First-principles data

Si (silicon), substitutional Al next to substitutional Ga, energetically preferred configuration in each charge state by DD-r2SCAN => relaxation volume in charge state 0 9.9 Å^3, formation energy sensitivity to equibiaxial tensile strain in the (001) plane for the defect with charge 0, ∂E_form/∂ε -78 meV/%, lowest slope of formation energy vs. tensile strain among defect orientations, uniaxial stress along [110], charge 0 -81 meV/%, strain derivative of the defect formation energy for uniaxial stress along [110] (tensile strain positive), charge state 0, maximum over defect orientations 9 meV/%
monoclinic InGaZnO₄ (IGZO) (P2/m, No. 10), Zn-site Li next to In-site W, ordered cation distribution, stable (not metastable) configuration for each charge state by r2SCAN meta-GGA (remark: not checked against measurements) => Ω_rel for q = +1 with EF at the valence-band maximum -2.5 Å^3, relaxation volume in charge state +1 with the Fermi level at the conduction band minimum 0.7 Å^3
sinoite (disilicon dinitride oxide), O-on-N antisite defect next to an O-on-N antisite defect, energetically preferred configuration in each charge state by HSE06 hybrid DFT (remark: not checked against measurements) => Ω_rel for q = -2 with EF at the valence-band maximum 10.3 Å^3, relaxation volume in charge state -2 with the Fermi level at the conduction band minimum -8.2 Å^3, formation energy shift per percent of tensile biaxial (001) strain, q = -2, at EF = EV -94 meV/%, dE_f/dε (uniaxial stress ∥ [100], tensile ε > 0, q = -2, EF = E_VBM) -1 meV/%
W (Im-3m), F migration by the interstitial mechanism, at the highest saddle for diffusion in three dimensions, F next to 5 W by r2SCAN meta-GGA (remark: rough, from a coarse k-mesh) => relaxation volume ΔV_rel 11.0 Å^3